Calculated properties

Compound, Space group, Case, Functional, Remark, Result
C8H10K4O13, C2, holes, r2SCAN+SOC, "The holes are so heavy that they may hop rather than move in bands, which the calculation assumes", Seebeck coefficient at 900 K (doping 1e+18 per cm³) 791 μV/K; Seebeck coefficient at 900 K (doping 1e+19 per cm³) 593 μV/K; Seebeck coefficient at 900 K (doping 1e+20 per cm³) 394 μV/K; Seebeck coefficient at 900 K (doping 1e+21 per cm³) 195 μV/K
hexagonal CsCdBr3, -, hole transport, HSE06+SOC, -, Seebeck coefficient at 900 K (doping 1e+18 per cm³) 743 μV/K; Seebeck coefficient at 900 K (doping 1e+19 per cm³) 545 μV/K; Seebeck coefficient at 900 K (doping 1e+20 per cm³) 348 μV/K; Seebeck coefficient at 900 K (doping 1e+21 per cm³) 158 μV/K
C4H6AgN3O3S, P-1, holes, HSE06+SOC, "The holes are so heavy that they may hop rather than move in bands, which the calculation assumes", Seebeck coefficient at 900 K (doping 1e+18 per cm³) 821 μV/K; Seebeck coefficient at 900 K (doping 1e+19 per cm³) 622 μV/K; Seebeck coefficient at 900 K (doping 1e+20 per cm³) 424 μV/K; Seebeck coefficient at 900 K (doping 1e+21 per cm³) 222 μV/K
BiGaTeO6, P312, holes, HSE06+SOC, -, Seebeck coefficient at 900 K (doping 1e+18 per cm³) 650 μV/K; Seebeck coefficient at 900 K (doping 1e+19 per cm³) 452 μV/K; Seebeck coefficient at 900 K (doping 1e+20 per cm³) 263 μV/K; Seebeck coefficient at 900 K (doping 1e+21 per cm³) 124 μV/K
Sr2Ca2BiSbO, #107, n-type carriers, HSE06+SOC, -, Seebeck coefficient at 900 K (doping 1e+18 per cm³) -468 μV/K; Seebeck coefficient at 900 K (doping 1e+19 per cm³) -285 μV/K; Seebeck coefficient at 900 K (doping 1e+20 per cm³) -123 μV/K
CaAg6F8, R-3, electrons, HSE06+SOC, -, Seebeck coefficient at 900 K (doping 1e+18 per cm³) -560 μV/K; Seebeck coefficient at 900 K (doping 1e+19 per cm³) -363 μV/K; Seebeck coefficient at 900 K (doping 1e+20 per cm³) -177 μV/K
SrLaAgTe2S, #63, n-type carriers, r2SCAN+SOC, -, Seebeck coefficient at 900 K (doping 1e+18 per cm³) -586 μV/K; Seebeck coefficient at 900 K (doping 1e+19 per cm³) -394 μV/K; Seebeck coefficient at 900 K (doping 1e+20 per cm³) -207 μV/K; Seebeck coefficient at 900 K (doping 1e+21 per cm³) -74 μV/K
LiLa4CuO8, #65, hole transport, r2SCAN+SOC, "The undoped crystal's own electrons and holes change the coefficient by 10 μV/K or more up to 10¹⁹ per cm³ at 900 K, and the second set's often at heavier doping and lower temperature too. Those values hang on the gap, and on giving electrons and holes the same relaxation time. r2SCAN usually makes a gap too narrow. HSE06 gives these bands a gap of 2.64 eV", Seebeck coefficient at 900 K (doping 1e+18 per cm³) 317 μV/K; Seebeck coefficient at 900 K (doping 1e+19 per cm³) 555 μV/K; Seebeck coefficient at 900 K (doping 1e+20 per cm³) 369 μV/K; Seebeck coefficient at 900 K (doping 1e+21 per cm³) 170 μV/K